DFT results

Formula	Symmetry	System	Method	Remark	Result
α-quartz SiO2	P3221	F on O's site next to a vacancy of Si, charge 0, spin 1/2, about C1 symmetry, nucleus: O with 1 O at 1.45 Å and 1 Si at 1.69 Å, 2.81 Å from the atom with the most spin	DD-PBE0 on HSE06 geometries	-	¹⁷O Fermi contact term -6.41 MHz; anisotropic part b of the ¹⁷O hyperfine interaction (A∥ = a_iso + 2b) -1.62 MHz; ¹⁷O nuclear quadrupole coupling e²Qq/h -20.0 MHz; Voronoi spin population of the atom 0.008 electrons
sapphire (aluminium oxide)	-	substitutional P impurity at the Al site (P(Al)), charge +1, spin 1/2, about C3 symmetry, nucleus: O with 4 Al at 1.85 to 2.00 Å, 4.15 Å from the atom with the most spin, mean of 3 alike	HSE	this charge is never the stable one	¹⁷O Fermi contact term -3.90 MHz; anisotropic part b of the ¹⁷O hyperfine interaction (A∥ = a_iso + 2b) -0.57 MHz; ¹⁷O nuclear quadrupole coupling e²Qq/h 2.60 MHz; η 0.50; Voronoi spin population of the atom 0.003 electrons; p-orbital spin population in the atom's PAW sphere 0.002 electrons
monoclinic hafnium dioxide	#14	interstitial Ni (Ni(i)), charge +3, spin 1/2, about C1 symmetry, nucleus: O with 1 Ni at 1.83 Å and 3 Hf at 2.18 to 2.22 Å, 1.83 Å from the atom with the most spin, the higher in isotropic coupling's size of 2 such	HSE	-	¹⁷O Fermi contact term -4.48 MHz; anisotropic part b of the ¹⁷O hyperfine interaction (A∥ = a_iso + 2b) 3.14 MHz; ¹⁷O nuclear quadrupole coupling e²Qq/h -6.15 MHz; η 0.31; Voronoi spin population of the atom -0.024 electrons; p-orbital spin population in the atom's PAW sphere -0.022 electrons